compound & symmetry & system & functional & remark & result \\
\hline
WAlN2 & P3m1 & - & MS-PBEl & - & average DOS within approximately ±0.4 eV of the Fermi level 0.245 states/eV per atom \\
hexagonal Zr$_3$N$_2$S & P6$_3$/mmc & - & rMS-RPBEl & - & average DOS within approximately ±0.4 eV of the Fermi level 0.287 states/eV per atom \\
WMoRh2 & Pmm2 & neutral Rh-on-Mo antisite, 32-atom cell & HSE06 & - & average DOS within approximately ±0.4 eV of the Fermi level 0.549 states/eV per atom \\
monoclinic Nb$_8$V$_2$Mo & C2/m & - & PBEsol & - & elastic Debye temperature θ$_D$ 286.6 K \\
(110) cubic Sr$_2$OsH$_6$ surface & Fm$\bar{3}$m & film thickness 5.3 Å & HSE06 & - & computed direct band gap 2.792 eV \\
triclinic Ta$_3$NbO$_{10}$ & P1 & neutral missing tantalum atom (site 1 of 3), 28-atom host supercell, chemical potentials taken from the elemental phases & LAK & doubtful: it includes the strain energy of another functional's geometry & defect formation enthalpy ΔH$_f$ 14.68 eV \\
trigonal Nb$_2$Sn$_4$S$_6$Se$_5$Cl & P3m1 & well-separated dopants & HSE06+D3(BJ) & doubtful: the average over energy may be far from the value at the Fermi level itself, and can even change the other way & average DOS within approximately ±0.4 eV of the Fermi level 0.053 states/eV per atom \\
1T-SiTe$_2$ & - & ruthenium substitutional on silicon, 1 of 9 replaced & r2SCAN+rVV10 & - & average DOS within approximately ±0.4 eV of the Fermi level 0.487 states/eV per atom \\
trigonal Y$_5$As$_3$ & P$\bar{3}$1m & - & vdW-DF3-opt1 & - & average DOS within approximately ±0.4 eV of the Fermi level 0.735 states/eV per atom \\
(010) orthorhombic K$_2$PdS$_2$ surface & Cmc2$_1$ & film thickness 17.2 Å & PBEsol & - & specific surface energy 0.54 J/m^2 \\
tetragonal YTe$_2$ & P4/nmm & - & HSE06 & - & average DOS within approximately ±0.2 eV of the Fermi level 0.143 states/eV per atom \\
trigonal In$_2$Al$_4$As$_3$Sb$_3$ & P3m1 & tellurium substitutional on antimony (site 3 of 3), 1 of 12 replaced & r2SCAN+D3(BJ)-ATM & - & computed largest eigenvalue gap in the neighborhood of the Fermi level 0.781 eV; computed electronic gap between occupied and empty levels 0.000 eV \\
triclinic Pd$_2$Ni$_2$SnGe & P$\bar{1}$ & - & MACE-MPA-0 (machine-learned potential) & - & bulk modulus B$_0$ 135 GPa \\
MnFe2Ge & Fm-3m & (110) surface, 7.9 Å film & PBEsol+DMFT & - & maximum long-time d-shell magnetic moment in the paramagnetic phase 3.192 μ_B; maximum short-time (τ = 0) d-shell moment 3.429 μ_B \\
orthorhombic TaNbNi$_2$ & Imma & - & vdW-DF2 & - & average DOS within approximately ±0.4 eV of the Fermi level 0.717 states/eV per atom; ΔH$_{mix}$ relative to TaNi (P4/nmm) and NbNi (P4/nmm) -0.079 meV per atom \\
hexagonal IrNi$_5$ & P$\bar{6}$2m & - & MACE-MPA-0 (machine-learned potential) & - & Hill shear modulus 91.99 GPa; modulus of elasticity (Hill average) 242.8 GPa; elastic stiffness coefficient c$_{11}$ 374.5 GPa; elastic stiffness coefficient c$_{12}$ 181.3 GPa; elastic stiffness coefficient c$_{13}$ 131.5 GPa; elastic stiffness coefficient c$_{33}$ 382.7 GPa \\